1. diamond (Fd-3m) with B on 0.781% of the C sites (1.4×10²¹ cm⁻³), periodic array of neutral dopants, at the undoped r2SCAN lattice, no spin-orbit coupling: TASK on r2SCAN geometries (remark: the same calculation in HSE06 missed its lab check) optical m* (undoped host, RBA, same hole density p) 0.443 m₀, unscreened plasmon energy of the undoped host at matched hole density in the rigid-band approximation (RBA) 2.08 eV
2. BAs:Si (F-43m, [Si] = 1.1×10²¹ cm⁻³, 3.12% of the As sublattice), periodic neutral impurities, r2SCAN lattice of the undoped host, spin-orbit coupling neglected: HSE06 on r2SCAN geometries (remark: this method missed its lab check) optical m* (undoped host, RBA, same hole density p) 0.352 m₀, unscreened plasmon energy of the undoped host at matched hole density in the rigid-band approximation (RBA) 2.11 eV